Calculated properties

Task: estimate the BEEF-vdW result for InAlO3 in C2/m.
Answer: cell volume per atom 12.1 Å³/atom

Task: estimate the r2SCAN result for the Ni-Cu-Al compound Ni2CuAl3 in P-3m1, no. 164.
Answer: cell volume per atom 12.1 Å³/atom

Task: estimate the HISS+SOC result for IrGe2 in Fm-3m.
Answer: cell volume per atom 16.9 Å³/atom

Task: estimate the PET-OMat-S (machine-learned potential) result for the Li-Cu-Zn compound LiCuZn2 in Immm, no. 71.
Answer: cell volume per atom 13.2 Å³/atom

Q: What does TPSS give for WInO4 (tungsten indium oxide) in Cmmm, no. 65 (under biaxial strain of +3% in the (001) plane)?
A: The cell volume per atom is 12.8 Å³/atom.

Q: What does PBEsol give for SrBi2Al2O7 in R32?
A: The cell volume per atom is 16.5 Å³/atom.

Task: estimate the r2SCAN-L result for Pt5Ga in P-62m.
Answer: cell volume per atom 15.5 Å³/atom

Q: What does r2SCAN+SOC give for Zr2Zn3Ga in Pmm2?
A: The cell volume per atom is 17.0 Å³/atom.

Task: estimate the PET-OMAD-S+D3(BJ) (machine-learned potential) result for GaPS2Se2 in C2, no. 5 (remark: doubtful: it relaxed to a cell whose proportions differ from the given one's by over 8%).
Answer: cell volume per atom 21.8 Å³/atom

Q: What does OFR2 give for the W-Ti compound W3Ti in Pm-3n, no. 223?
A: The cell volume per atom is 15.9 Å³/atom.

Task: estimate the HISS+SOC result for Al2PSb in R3m, no. 160.
Answer: cell volume per atom 24.4 Å³/atom

Task: estimate the HSE06 result for the Sc-Ti-Pt-Ga compound ScTiPtGa in P4mm, no. 99.
Answer: cell volume per atom 16.6 Å³/atom

Q: What does HSE06 give for the Hf-Ti-Fe compound HfTi2Fe in Immm, no. 71?
A: The cell volume per atom is 16.2 Å³/atom.

Q: What does MACE-MPA-0 (machine-learned potential) give for Mg2LaTaO6 in C2/m?
A: The cell volume per atom is 13.9 Å³/atom.

Q: What does HISS give for LaBi2Sb (lanthanum bismuth antimonide) in C2/m, no. 12?
A: The cell volume per atom is 30.1 Å³/atom.

Task: estimate the r2SCAN result for Sr2AsI in R-3m, no. 166.
Answer: cell volume per atom 36.2 Å³/atom

Q: What does HSEsol give for the Ca-La-Cu-Ga compound CaLaCuGa in F-43m, no. 216?
A: The cell volume per atom is 24.2 Å³/atom.

Task: estimate the HSE06 result for CuGePS in R3m, no. 160.
Answer: cell volume per atom 18.9 Å³/atom

Task: estimate the MACE-MPA-0 (machine-learned potential) result for the Ta-Ir-Co-Ni compound TaIrCoNi in I-4m2, no. 119.
Answer: cell volume per atom 13.4 Å³/atom

Q: What does MS-B86bl give for YAgSeS in P3m1, no. 156?
A: The cell volume per atom is 25.1 Å³/atom.

Q: What does HSE06+D3(BJ) give for TiTaS (titanium tantalum sulfide) in P4/nmm, no. 129?
A: The cell volume per atom is 15.4 Å³/atom.

Task: estimate the r2SCAN result for the Pt-Cu-In compound PtCuIn4 in I422, no. 97.
Answer: cell volume per atom 19.9 Å³/atom

Task: estimate the HSE06 result for Y4N2Br3Cl3 in Cm.
Answer: cell volume per atom 26.7 Å³/atom

Q: What does PBE0 give for YCrF6 (yttrium chromium fluoride) in R-3, no. 148?
A: The cell volume per atom is 16.9 Å³/atom.